First-principles data

r2SCAN+rVV10//rev-vdW-DF2 run on the reaction SiC* → C* + Si* on Mo(321) (remark: not checked against measurements) finished: ΔrE for separately adsorbed species = 0.04 eV
optB88-vdW//rev-vdW-DF2 run on loss of the CH3NC(CH3)NCH2 ligand from Ru(CH3NC(CH3)NCH2)* to the Ru(10-15) surface, leaving Ru* (remark: this method puts whole depositions too far uphill) finished: ΔrE for separately adsorbed species = -0.03 eV